First-principles data

[GGA-PBEsol] CaMg2Sb2 (P-3m1), (10-11) surface plane, 7.1 Å thick film: electron affinity = 3.82 eV
[TPSS] SiGe2N4 (Imma) (remark: doubtful: it includes the strain energy of another functional's geometry): formation energy = -0.33 eV/atom